First-principles data

We ran r²SCAN+rVV10 on YBrF [P4/nmm] and found that its E_f is -2.69 eV/atom.
We ran r²SCAN+rVV10 on monoclinic NiBi6Br [C2/m] (no spin) and found that its E_f is -0.09 eV/atom.
We ran r²SCAN+rVV10 on monoclinic NaSb(PO4)2 [C2/m] and found that its magnetization M is 0.00 Bohr magnetons per atom.
When Li(NH3)I [Cmc21] is calculated with vdW-DF3-opt2, the E_f is -0.70 eV/atom.
We ran r²SCAN on triclinic OsSi4P4 [P1] and found that its ε_s is 16.2.
When Ca3Y5Cu2Zn2 [P4/mmm] is calculated with r²SCAN, the V/N is 27.1 Å³ per atom.
We ran r²SCAN+rVV10, for the best-conducting or the mean polarisation on tetragonal Zr2Bi [I4/mmm] and found that its lowest plasmon energy ħω_p (highest-conductivity or averaged polarization) is 17.01 eV.
When orthorhombic YCoAlSi [Cmcm] (wavelength: 633, thickness: 10) is calculated with PBEsol, from the optical spectrum, the plasma frequency of the conduction electrons is 4.49 eV.
We ran r²SCAN on hexagonal Nd3ZrSb5 [P63/mcm] (remark: 4f levels left out) and found that its calculated energy gap is 0.00 eV.
We ran r²SCAN on hexagonal LiPbAs [P63mc] and found that its calculated energy gap is 0.65 eV.
We ran r²SCAN, static, by perturbation theory on LN-type zinc metatitanate and found that its powder d_eff in the static limit is 10.91 pm/V and its maximum static nonlinear optical coefficient d over all directions for parallel polarisations is 25.50 pm/V.
In the lab, Ta2O5 (phase not stated) shows a cohesive energy of 7.16 eV per atom (atomization enthalpy at 298 K, from measured heats, thermochemical cycle). In the lab, Ta2O5 (rhombic) shows a density of 8.2 g/cm³. When B-ditantalum pentoxide is calculated with r²SCAN+rVV10, the crystal density is 8.87 g/cc, the energy above the convex hull of competing phases is -131 meV atom⁻¹ and the atomisation energy per atom is 7.55 eV/atom.